| Compound | Symmetry | Case | Functional | Remark | Result |
|---|---|---|---|---|---|
| the reaction C2H4* → 2 CH2* on Si-terminated TiSi(210) (axes b < c < a) | - | - | r2SCAN+rVV10//rev-vdW-DF2 | not checked against measurements | ΔE_rxn (species adsorbed separately) -0.36 eV |
| a-Al2O3 slab with 7.2 surface OH per nm² | - | reaction O-H* + SiMe2(nBu)(NMe2) → O-SiMe2(nBu)* + HNMe2 (SiMe2(nBu)(NMe2) = butyl(dimethylamino)dimethylsilane), 2.22 nm² cell | rev-vdW-DF2//r2SCAN+rVV10 | r2SCAN+rVV10 missed its lab check on barriers; a lower path may exist; one patch of a glass that a learned potential made; the slab has a lower form | activation barrier from the adsorbed state 0.94 eV; saddle-point energy relative to the isolated reactants -0.31 eV |
| alpha-quartz SiO2 | P3221 | interstitial C, charge 0, atom: O with 1 C at 1.24 Å, part of the defect | HSE06 ΔSCF on r2SCAN geometries | such values missed their lab check | ΔBE(O 1s) vs. defect-free bulk -0.34 eV |
| one extra Zn atom in carbon-doped silicon oxide (SiCOH) with a 1:3 methyl-to-Si ratio | - | mean over cells' lowest sites | HSE06 on r2SCAN geometries | not checked against measurements; the glass is a bond-switching model | transition level (2+/0) above E_v 2.76 eV |
| diamond cubic Si | - | vacancy adjacent to B on a lattice site, charge -1, C3v symmetry, local vibrational mode: the only one, 2-fold degenerate | r²SCAN | the ground state's spin is unsure | harmonic vibrational frequency 693 cm^-1; harmonic mode frequency ω at a supercell size of 64 sites 689 cm^-1; harmonic local-mode frequency with boron-10 substituted for the defect's boron-11 atom 720 cm^-1 |
| gaseous CF4 | - | name: carbon tetrafluoride | binary-encounter-Bethe (BEB) theory on Hartree-Fock orbitals with an ωB97M-V threshold | not checked against measurements; its ionization threshold is unsure | Maxwellian electron-impact ionization rate coefficient at T_e = 2 eV 5.4e-18 m³/s; Maxwellian electron-impact ionization rate coefficient at T_e = 3 eV 1.2e-16 m³/s; Maxwellian electron-impact ionization rate coefficient at T_e = 5 eV 1.7e-15 m³/s; Maxwellian electron-impact ionization rate coefficient at T_e = 10 eV 1.7e-14 m³/s |
| Mo(110) clean surface | - | reaction BCl3 → BCl2* + Cl* (dissociative adsorption), 1.12 nm² cell | r2SCAN+rVV10 | not checked against measurements | reactant adsorption energy (negative if bound) -2.37 eV; energy change on going from the separated reactants to the product -3.36 eV; reaction energy ΔE, separated reactants → product, at the most favorable site found -3.53 eV |
| Pca2_1 Hf0.5Zr0.5O2(001) ferroelectric capacitor with NbN(110) top and bottom electrodes in short circuit | - | 8 cation planes thick, ordered alloy, rock-salt NbN strained to fit the film, abrupt single-domain model, polarization counted from cubic fluorite, at the interface that the polarization points away from | r2SCAN+rVV10 | not checked against measurements; the film reconstructed here | areal number density of film Hf to electrode Nb contacts 11.4 per nm²; smallest interatomic separation between film-side Hf and electrode-side Nb 2.91 angstrom; average Hf(film)–Nb(electrode) contact distance 3.42 angstrom |
| InGaZnO4 in a low-density amorphous state at 4.75 g/cm³ | - | O atom (bonded to 1 In, 1 Ga and 1 Zn; 3.49 Å from the defect) at interstitial H (charge +1; as a hydroxyl; nearest metals Ga at 2.4 Å, Ga at 2.6 Å, Zn at 2.7 Å, Zn at 2.9 Å and In at 3.2 Å) | r²SCAN | such values missed their lab check; a learned potential made the glass | ¹⁷O NMR quadrupolar coupling parameter C_Q 4.21 MHz; asymmetry parameter of the nuclear quadrupole interaction 0.18 |
| Sn-doped polar orthorhombic ZrO2 (Pca2₁) with Sn on 18.8% of cation sites | - | stress-free, one quasi-random Zr26Sn6O64 cell, single domain, axis 1 the long one and 3 along the polarization as counted from fluorite | HSE | not checked against measurements | elastic constant C44 86 GPa; elastic constant C55 38 GPa; elastic constant C66 98 GPa |
| 3C-SiC | - | C-site Li | DD-RSH-CAM | - | nearest-neighbor Li-C distance (charge state +3) 1.93 angstrom; off-center displacement of Li (charge state +3) 1.74 angstrom; nearest-neighbor Li-C distance (charge state +2) 1.94 angstrom; off-center displacement of Li (charge state +2) 1.70 angstrom; nearest-neighbor Li-C distance (charge state +1) 1.90 angstrom; off-center displacement of Li (charge state +1) 1.75 angstrom |
| clean Ru(0001) surface | - | reaction Ru(EtCp)(dmpd) → C14H19Ru* + H* (by C-H scission; Ru(EtCp)(dmpd) = (2,4-dimethylpentadienyl)(ethylcyclopentadienyl)ruthenium) at a full inhibitor layer of aniline (bound by aniline → C6H6N* + ½ H2; 1.9 per nm²), less one molecule per cell,, 1.57 nm² cell | r2SCAN+rVV10 | not checked against measurements | saddle-point energy relative to the isolated reactants -1.25 eV; activation barrier from the adsorbed state 0.18 eV; inhibitor-induced shift in transition-state energy (inhibited minus uninhibited surface, each at its best site) 0.40 eV; final-state energy with products adsorbed, relative to reactants at infinite separation -2.10 eV |
| an isolated pair of neutral I and Ir atoms | - | lowest electronic state found | scalar-relativistic r2SCAN | - | highest occupied orbital eigenvalue ε_H at 0.4 Å -3.29 eV; highest occupied orbital eigenvalue ε_H at 0.45 Å -6.49 eV; highest occupied orbital eigenvalue ε_H at 0.5 Å -6.77 eV; highest occupied orbital eigenvalue ε_H at 0.6 Å -2.57 eV; highest occupied orbital eigenvalue ε_H at 0.7 Å -3.92 eV; highest occupied orbital eigenvalue ε_H at 0.8 Å -4.74 eV |
| silicon-doped tetragonal ZrO2 (P42/nmc) with 3.12% of cation sites taken by Si and 1.56% of O sites empty without charge compensation | - | stress-free, one quasi-random Zr31SiO63 cell | HSE06 on r2SCAN+rVV10 geometries | not checked against measurements | computed energy gap (counting any defect levels) 2.18 eV |
| amorphous In-Zn oxide (In:Zn = 1:1) | - | Zn atom (bonded to 4 O at 1.99 to 2.04 Å), defect-free, quenched sample 2 | LAK on r2SCAN geometries | such values missed their lab check; a learned potential made the glass | ⁶⁷Zn NMR quadrupolar coupling parameter C_Q 15.8 MHz |
| first transition state in the aqueous cleavage of the Si-O bond of Si(OH)3-OC2H5 (a cluster model of deposited SiO2) by F⁻ | - | 3 further explicit waters, etchant at 1 mol/L, associative path; at this point: Si-F forms | B3LYP-D4/C-PCM | - | interatomic distance r(Si-O) for the bond to the departing group 1.682 angstrom; magnitude of the unstable-mode frequency 139 cm^-1; forming Si–F bond distance 2.121 angstrom; angle θ between the incipient bond and the bond to the leaving group (LG) 175 ° |